Relaxed structures from a DFT study of interstitial Al inside the layer in free-standing monolayer 2H-MoSe2

They can include metastable forms and reference structures, such as a clean host or a free molecule. Learned potentials proposed many of the starting structures, and made any amorphous part.

A slab (AlMo36Se72, net moment 1 μB), relaxed in HSE06:
109
Lattice="19.6876 0 0 -9.8438 17.05 0 0 0 19" pbc="T T F"
Se 8.227 16.363 7.75
Se 3.324 1.936 7.85
Se 6.593 1.912 7.847
Se 9.859 1.902 7.849
Se 13.131 1.898 7.85
Se 0.051 1.994 7.833
Se 16.404 1.981 7.831
Se 4.94 4.75 7.848
Se 11.491 4.74 7.849
Se 14.774 4.745 7.841
Se -1.635 4.76 7.843
Se 1.645 4.757 7.836
Se 3.222 7.525 7.843
Se 13.169 7.541 7.846
Se -3.271 7.568 7.84
Se -0.028 7.563 7.838
Se 4.681 10.269 7.754
Se 11.686 10.317 7.763
Se -4.849 10.402 7.839
Se -1.653 10.405 7.838
Se 1.534 10.377 7.834
Se 3.183 13.204 7.845
Se -3.258 13.267 7.844
Se -0.03 13.258 7.845
Se -1.619 16.116 7.848
Se -8.128 16.168 7.844
Se 8.218 4.751 7.853
Se 6.559 7.592 7.857
Se 9.849 7.599 7.859
Se 8.189 10.517 7.911
Se 6.347 13.126 7.852
Se 9.99 13.188 7.855
Se -6.498 13.26 7.853
Se -4.876 16.122 7.853
Se 1.651 16.103 7.854
Se 4.954 16.093 7.876
Mo 3.338 0.044 9.501
Mo 6.598 0.021 9.501
Mo 9.86 0.008 9.501
Mo 13.136 0.007 9.501
Mo 16.406 0.146 9.5
Mo 0.12 0.157 9.5
Mo 11.494 2.85 9.501
Mo -1.623 2.888 9.5
Mo 1.678 2.902 9.501
Mo 4.96 2.867 9.501
Mo 8.225 2.855 9.501
Mo 14.766 2.872 9.501
Mo -3.276 5.689 9.501
Mo 0.001 5.69 9.501
Mo 3.271 5.666 9.501
Mo 6.571 5.701 9.501
Mo 9.86 5.7 9.501
Mo 13.144 5.668 9.501
Mo -4.887 8.512 9.501
Mo -1.65 8.515 9.501
Mo 1.586 8.496 9.501
Mo 4.84 8.464 9.501
Mo 8.199 8.538 9.501
Mo 11.549 8.495 9.501
Mo 6.119 11.159 9.501
Mo 10.227 11.207 9.501
Mo -6.467 11.32 9.501
Mo 3.151 11.274 9.501
Mo -3.251 11.367 9.501
Mo -0.05 11.356 9.501
Mo 8.144 12.572 9.501
Mo -4.873 14.215 9.501
Mo -1.639 14.218 9.501
Mo 1.597 14.195 9.501
Mo 4.78 14.17 9.501
Mo -8.081 14.286 9.501
Al 8.749 14.899 9.499
Se 8.218 4.751 11.148
Se 6.559 7.592 11.145
Se 9.849 7.599 11.143
Se 8.189 10.518 11.09
Se 6.347 13.126 11.15
Se 9.99 13.188 11.146
Se -6.498 13.26 11.148
Se -4.876 16.122 11.149
Se 1.651 16.103 11.148
Se 4.954 16.093 11.125
Se 3.324 1.936 11.152
Se 6.593 1.912 11.154
Se 9.859 1.902 11.152
Se 13.131 1.898 11.152
Se 0.051 1.994 11.168
Se 16.404 1.98 11.169
Se 4.94 4.75 11.153
Se 11.492 4.74 11.153
Se 14.774 4.744 11.16
Se -1.635 4.76 11.158
Se 1.645 4.757 11.166
Se 3.222 7.525 11.159
Se 13.169 7.541 11.155
Se -3.271 7.567 11.161
Se -0.029 7.563 11.163
Se 4.681 10.269 11.248
Se 11.685 10.317 11.238
Se -4.849 10.402 11.162
Se -1.653 10.405 11.163
Se 1.534 10.377 11.167
Se 3.183 13.204 11.157
Se -3.258 13.267 11.158
Se -0.03 13.258 11.157
Se -1.619 16.116 11.153
Se -8.128 16.168 11.158
Se 8.227 16.362 11.25

A slab (AlMo36Se72, charge -1), relaxed in HSE06:
109
Lattice="19.6876 0 0 -9.8438 17.05 0 0 0 19" pbc="T T F"
Se 8.204 16.358 7.72
Se 3.308 1.927 7.849
Se 6.579 1.909 7.848
Se 9.847 1.905 7.849
Se 0.035 1.982 7.834
Se 16.392 1.966 7.842
Se 4.932 4.75 7.848
Se 11.487 4.744 7.849
Se 14.776 4.747 7.838
Se -1.637 4.756 7.843
Se 1.64 4.754 7.838
Se 3.23 7.536 7.844
Se 13.178 7.535 7.844
Se -3.263 7.566 7.839
Se -0.021 7.566 7.838
Se 4.7 10.296 7.755
Se 11.702 10.301 7.758
Se -4.837 10.394 7.837
Se -1.644 10.405 7.837
Se 1.549 10.389 7.837
Se 3.202 13.228 7.845
Se -3.257 13.262 7.843
Se -0.028 13.258 7.842
Se -1.633 16.114 7.849
Se 13.119 1.915 7.85
Se 8.21 4.752 7.854
Se 6.559 7.598 7.857
Se 9.851 7.599 7.858
Se 8.199 10.515 7.908
Se -6.492 13.244 7.85
Se 6.394 13.19 7.878
Se 10.014 13.175 7.862
Se -8.16 16.148 7.853
Se -4.895 16.114 7.854
Se 1.633 16.104 7.857
Se 4.907 16.125 7.86
Mo 3.315 0.036 9.5
Mo 6.581 0.016 9.499
Mo 9.842 0.012 9.499
Mo 13.116 0.024 9.5
Mo 0.082 0.144 9.5
Mo 16.352 0.114 9.5
Mo -1.629 2.885 9.5
Mo 1.666 2.894 9.5
Mo 4.946 2.863 9.5
Mo 8.212 2.855 9.499
Mo 11.48 2.857 9.499
Mo 14.76 2.886 9.5
Mo -3.275 5.69 9.499
Mo -0.001 5.691 9.5
Mo 3.269 5.671 9.5
Mo 6.564 5.703 9.5
Mo 9.855 5.702 9.499
Mo 13.148 5.668 9.499
Mo -4.878 8.507 9.5
Mo -1.642 8.516 9.499
Mo 1.593 8.504 9.5
Mo 4.848 8.48 9.5
Mo 8.203 8.538 9.5
Mo 11.561 8.484 9.5
Mo 6.139 11.187 9.5
Mo 10.251 11.185 9.5
Mo -6.454 11.303 9.5
Mo 3.166 11.293 9.5
Mo -3.244 11.362 9.5
Mo -0.045 11.359 9.5
Mo 8.19 12.564 9.5
Mo -4.875 14.204 9.5
Mo -1.641 14.214 9.499
Mo 1.592 14.189 9.5
Mo 4.776 14.243 9.5
Mo -8.074 14.263 9.5
Al 8.533 14.923 9.5
Se 3.308 1.927 11.15
Se 13.119 1.915 11.149
Se 8.21 4.752 11.145
Se 6.559 7.598 11.142
Se 9.851 7.598 11.141
Se 8.198 10.515 11.092
Se -6.492 13.244 11.149
Se 6.394 13.19 11.121
Se 10.014 13.175 11.138
Se -8.16 16.148 11.146
Se -4.895 16.114 11.145
Se 1.633 16.105 11.142
Se 4.907 16.125 11.139
Se 6.579 1.909 11.151
Se 9.847 1.905 11.15
Se 0.035 1.982 11.166
Se 16.391 1.966 11.157
Se 4.932 4.75 11.151
Se 11.487 4.744 11.15
Se 14.776 4.747 11.161
Se -1.637 4.756 11.156
Se 1.64 4.754 11.161
Se 3.23 7.536 11.155
Se 13.178 7.534 11.155
Se -3.263 7.566 11.16
Se -0.021 7.566 11.161
Se 4.7 10.296 11.244
Se 11.702 10.301 11.241
Se -4.837 10.394 11.162
Se -1.644 10.405 11.162
Se 1.549 10.389 11.163
Se 3.201 13.228 11.155
Se -3.257 13.262 11.156
Se -0.028 13.258 11.157
Se -1.632 16.114 11.15
Se 8.204 16.358 11.28

A slab (AlMo36Se72, charge +1, net moment 2 μB), relaxed in rev-vdW-DF2:
109
Lattice="19.8217 0 0 -9.9108 17.1661 0 0 0 19" pbc="T T F"
Se 4.722 10.342 7.716
Se 11.737 10.399 7.737
Se 8.282 16.439 7.749
Se 6.64 1.926 7.823
Se 9.927 1.915 7.825
Se 13.221 1.903 7.825
Se 0.055 2.01 7.799
Se 3.35 1.951 7.825
Se 16.516 1.977 7.807
Se -1.649 4.788 7.822
Se 1.657 4.791 7.811
Se 4.975 4.781 7.823
Se 8.274 4.782 7.83
Se 11.568 4.769 7.824
Se 14.871 4.771 7.819
Se -3.301 7.621 7.817
Se -0.03 7.617 7.816
Se 3.246 7.578 7.82
Se 6.599 7.639 7.831
Se 9.913 7.649 7.833
Se 13.248 7.595 7.824
Se -4.898 10.481 7.821
Se -1.67 10.479 7.815
Se 1.55 10.454 7.815
Se 6.397 13.223 7.805
Se 3.199 13.297 7.81
Se 10.039 13.284 7.825
Se -6.538 13.357 7.818
Se -3.28 13.361 7.82
Se -0.031 13.351 7.821
Se -4.902 16.236 7.826
Se -1.629 16.228 7.822
Se 1.658 16.213 7.826
Se -8.17 16.283 7.816
Se 8.233 10.58 7.899
Se 4.984 16.188 7.851
Mo 3.371 0.047 9.499
Mo 6.647 0.023 9.5
Mo 9.927 0.007 9.5
Mo 16.512 0.121 9.497
Mo 0.131 0.171 9.498
Mo -1.632 2.892 9.498
Mo 1.69 2.92 9.499
Mo 4.996 2.887 9.5
Mo 8.282 2.874 9.5
Mo 11.575 2.866 9.5
Mo 14.87 2.878 9.499
Mo -3.304 5.726 9.499
Mo 0.001 5.727 9.499
Mo 3.297 5.705 9.5
Mo 6.614 5.738 9.501
Mo 9.926 5.737 9.5
Mo 13.227 5.706 9.5
Mo 4.877 8.529 9.501
Mo -4.933 8.574 9.5
Mo -1.665 8.576 9.5
Mo 1.602 8.557 9.5
Mo 8.248 8.588 9.5
Mo 11.615 8.565 9.5
Mo 6.142 11.234 9.499
Mo 10.266 11.291 9.499
Mo -6.537 11.422 9.5
Mo -0.052 11.437 9.5
Mo 3.188 11.371 9.5
Mo -3.281 11.451 9.5
Mo 8.155 12.682 9.499
Mo 4.804 14.243 9.499
Mo -4.909 14.317 9.5
Mo -1.651 14.32 9.5
Mo 1.613 14.295 9.5
Mo -8.123 14.372 9.499
Al 8.977 15.006 9.497
Mo 3.312 17.163 9.499
Se 8.233 10.581 11.1
Se 4.984 16.189 11.145
Se 6.64 1.926 11.178
Se 9.928 1.915 11.175
Se 13.222 1.903 11.173
Se 0.054 2.01 11.198
Se 3.35 1.951 11.174
Se 16.516 1.977 11.189
Se -1.65 4.787 11.176
Se 1.657 4.79 11.188
Se 4.974 4.781 11.178
Se 8.274 4.782 11.171
Se 11.569 4.769 11.176
Se 14.871 4.77 11.18
Se -3.301 7.621 11.182
Se -0.03 7.617 11.184
Se 3.245 7.578 11.181
Se 6.599 7.64 11.17
Se 9.914 7.649 11.167
Se 13.249 7.595 11.176
Se -4.899 10.481 11.179
Se -1.67 10.479 11.185
Se 1.55 10.454 11.186
Se 6.398 13.225 11.193
Se 3.2 13.297 11.188
Se 10.038 13.284 11.172
Se -6.539 13.357 11.181
Se -3.281 13.361 11.181
Se -0.031 13.351 11.179
Se -4.903 16.236 11.173
Se -1.629 16.228 11.178
Se 1.659 16.214 11.173
Se -8.17 16.283 11.181
Se 8.283 16.439 11.246
Se 4.722 10.343 11.284
Se 11.736 10.4 11.262

A slab (AlMo36Se72, net moment 1 μB), relaxed in rev-vdW-DF2:
109
Lattice="19.8217 0 0 -9.9108 17.1661 0 0 0 19" pbc="T T F"
Se 4.711 10.339 7.725
Se 11.741 10.399 7.739
Se 8.294 16.473 7.715
Se 3.345 1.95 7.826
Se 6.637 1.924 7.825
Se 9.928 1.912 7.827
Se 13.224 1.902 7.829
Se 0.051 2.015 7.805
Se 16.52 1.978 7.814
Se -1.653 4.794 7.82
Se 1.653 4.793 7.813
Se 4.972 4.783 7.825
Se 8.273 4.782 7.832
Se 11.568 4.77 7.826
Se 14.871 4.772 7.82
Se -3.303 7.622 7.818
Se -0.036 7.617 7.816
Se 3.239 7.579 7.821
Se 6.597 7.644 7.833
Se 13.248 7.596 7.825
Se 9.911 7.653 7.835
Se -4.896 10.479 7.818
Se -1.673 10.479 7.816
Se 1.54 10.45 7.81
Se 6.395 13.211 7.804
Se -0.028 13.348 7.821
Se 3.218 13.296 7.832
Se 10.035 13.297 7.831
Se -6.551 13.354 7.827
Se -3.285 13.361 7.821
Se -4.913 16.233 7.829
Se -1.629 16.225 7.826
Se 1.666 16.208 7.83
Se 4.996 16.198 7.845
Se -8.188 16.281 7.822
Se 8.235 10.588 7.9
Mo 3.36 0.047 9.5
Mo 6.642 0.02 9.5
Mo 9.93 0.005 9.5
Mo 16.508 0.119 9.5
Mo 0.118 0.174 9.5
Mo -1.632 2.907 9.5
Mo 1.688 2.924 9.5
Mo 4.992 2.887 9.5
Mo 8.282 2.873 9.5
Mo 11.574 2.866 9.5
Mo 14.87 2.883 9.5
Mo -3.305 5.729 9.5
Mo -0.004 5.731 9.5
Mo 3.292 5.707 9.5
Mo 6.613 5.74 9.501
Mo 9.925 5.739 9.501
Mo 13.228 5.707 9.5
Mo 4.87 8.525 9.501
Mo -4.932 8.575 9.5
Mo -1.669 8.576 9.5
Mo 1.591 8.558 9.5
Mo 8.248 8.595 9.501
Mo 11.615 8.563 9.501
Mo 6.145 11.24 9.501
Mo 3.172 11.347 9.501
Mo 10.276 11.299 9.501
Mo -6.529 11.409 9.501
Mo -3.284 11.449 9.5
Mo -0.055 11.435 9.5
Mo 8.17 12.68 9.501
Mo -4.915 14.315 9.5
Mo -1.651 14.315 9.5
Mo 1.611 14.29 9.5
Mo 4.846 14.272 9.501
Mo -8.144 14.38 9.5
Al 8.824 15.03 9.5
Mo 3.322 17.16 9.5
Se 8.235 10.588 11.101
Se 3.345 1.95 11.174
Se 6.637 1.924 11.176
Se 9.928 1.912 11.174
Se 13.224 1.902 11.171
Se 0.051 2.015 11.195
Se 16.52 1.978 11.186
Se -1.653 4.794 11.18
Se 1.652 4.793 11.188
Se 4.971 4.783 11.176
Se 8.273 4.782 11.169
Se 11.568 4.77 11.175
Se 14.871 4.772 11.181
Se -3.303 7.622 11.183
Se -0.036 7.617 11.185
Se 3.239 7.579 11.18
Se 6.597 7.644 11.168
Se 13.248 7.596 11.176
Se 9.911 7.652 11.167
Se -4.896 10.479 11.183
Se -1.673 10.479 11.185
Se 1.54 10.45 11.191
Se 6.395 13.211 11.198
Se -0.028 13.348 11.179
Se 3.218 13.296 11.169
Se 10.035 13.297 11.17
Se -6.551 13.355 11.174
Se -3.285 13.361 11.179
Se -4.913 16.233 11.171
Se -1.629 16.225 11.175
Se 1.666 16.208 11.17
Se 4.996 16.199 11.155
Se -8.188 16.281 11.178
Se 4.711 10.339 11.276
Se 11.742 10.4 11.262
Se 8.294 16.473 11.285

A slab (AlMo36Se72, charge -1), relaxed in rev-vdW-DF2:
109
Lattice="19.8217 0 0 -9.9108 17.1661 0 0 0 19" pbc="T T F"
Se -1.656 4.979 7.706
Se -8.083 16.111 7.704
Se 4.771 16.11 7.705
Se 3.321 1.889 7.836
Se 6.612 1.908 7.824
Se 9.897 1.908 7.825
Se 13.189 1.89 7.836
Se 1.641 4.799 7.836
Se 4.948 4.769 7.833
Se 8.255 4.772 7.828
Se 11.563 4.768 7.835
Se 14.87 4.799 7.837
Se 3.303 7.641 7.825
Se 6.605 7.631 7.828
Se 9.906 7.631 7.828
Se 13.208 7.64 7.825
Se -3.319 7.696 7.824
Se 0.007 7.696 7.824
Se -4.949 10.498 7.818
Se -1.656 10.513 7.818
Se 1.638 10.498 7.818
Se 4.945 10.485 7.825
Se 8.255 10.497 7.834
Se 11.565 10.485 7.824
Se -6.561 13.312 7.823
Se -3.289 13.343 7.817
Se -0.021 13.344 7.817
Se 3.25 13.311 7.824
Se 6.574 13.345 7.836
Se 9.935 13.345 7.835
Se -4.897 16.192 7.822
Se -1.655 16.204 7.818
Se 1.587 16.193 7.824
Se 0.034 1.934 7.875
Se 16.476 1.932 7.875
Se 8.256 16.169 7.874
Al 18.165 0.957 9.499
Mo 1.69 2.888 9.499
Mo 4.967 2.852 9.499
Mo 8.255 2.864 9.499
Mo 11.543 2.852 9.5
Mo 14.82 2.887 9.501
Mo -1.655 3.305 9.502
Mo 3.298 5.744 9.499
Mo 6.604 5.725 9.499
Mo 9.906 5.725 9.5
Mo 13.213 5.743 9.5
Mo -3.28 5.81 9.501
Mo -0.031 5.81 9.5
Mo -4.97 8.614 9.5
Mo -1.656 8.631 9.5
Mo 1.658 8.614 9.5
Mo 4.952 8.585 9.5
Mo 8.255 8.584 9.499
Mo 11.558 8.585 9.5
Mo -6.591 11.423 9.499
Mo 3.28 11.423 9.5
Mo 6.585 11.438 9.5
Mo 9.925 11.438 9.499
Mo -3.301 11.45 9.499
Mo -0.011 11.45 9.5
Mo -8.176 14.288 9.498
Mo -4.919 14.285 9.499
Mo -1.656 14.299 9.5
Mo 1.608 14.285 9.5
Mo 4.863 14.288 9.5
Mo 8.255 14.257 9.499
Mo 6.222 16.946 9.499
Mo -9.533 16.951 9.498
Mo -6.55 17.101 9.498
Mo 3.24 17.103 9.5
Mo -3.278 17.163 9.499
Mo -0.034 17.163 9.5
Se 0.035 1.933 11.125
Se 16.475 1.93 11.125
Se 8.256 16.169 11.124
Se 3.321 1.888 11.162
Se 6.612 1.908 11.174
Se 9.897 1.908 11.175
Se 13.189 1.889 11.163
Se 1.642 4.799 11.163
Se 4.948 4.768 11.165
Se 8.255 4.772 11.171
Se 11.562 4.768 11.165
Se 14.87 4.799 11.164
Se 3.303 7.641 11.175
Se 6.605 7.631 11.171
Se 9.906 7.631 11.171
Se 13.207 7.641 11.175
Se -3.32 7.696 11.176
Se 0.007 7.696 11.176
Se -4.95 10.499 11.181
Se -1.656 10.513 11.182
Se 1.638 10.498 11.181
Se 4.945 10.485 11.175
Se 8.255 10.497 11.165
Se 11.565 10.486 11.174
Se -6.561 13.312 11.175
Se -3.29 13.344 11.182
Se -0.022 13.344 11.182
Se 3.25 13.312 11.176
Se 6.575 13.345 11.163
Se 9.935 13.345 11.163
Se -4.897 16.192 11.175
Se -1.656 16.204 11.181
Se 1.587 16.193 11.176
Se -1.656 4.98 11.296
Se -8.083 16.111 11.293
Se 4.771 16.111 11.294
